Simulation summary

We ran r²SCAN on an O atom (of a hydroxyl; neighbours In at 2.12 Å (which has 6 O), In at 2.22 Å (5 O); H at 0.974 Å; 0.97 Å from the defect) at interstitial H (charge -1; as a hydroxyl; nearest metals In at 2.4 Å, In at 2.5 Å, Zn at 2.6 Å, Zn at 2.8 Å and Ga at 3.1 Å) in low-density a-InGaZnO4 (ρ = 5.24 g/cm³) (remark: such values missed their lab check; a learned potential made the glass; metals trap two of the electrons, and in HSE06 such forms are almost never as stable as charge +1; includes a lasting rearrangement of the glass; the sign means little, as η is near 1) and found that its ¹⁷O QCC (C_Q) is 5.87 MHz and its electric field gradient asymmetry parameter is 0.76.